First-principles data

formula & symmetry & system & theory & remark & isotropic ⁴⁵Sc hyperfine coupling constant A$_{iso}$ [MHz] & b(⁴⁵Sc) (where A$_{∥}$ = a + 2b) [MHz] \\
\hline
bixbyite In2O3 & Ia-3 & Sc on In's site, charge +1, spin 1/2, on the In site with 6 O at a mean 2.19 Å, about C1 symmetry, nucleus: Sc with 6 O at 2.06 to 2.21 Å, part of the defect, 2.19 Å from the atom with the most spin & r2SCAN on HSE06 geometries & transition-metal guests' couplings missed their lab check & -16.5 & -0.28 \\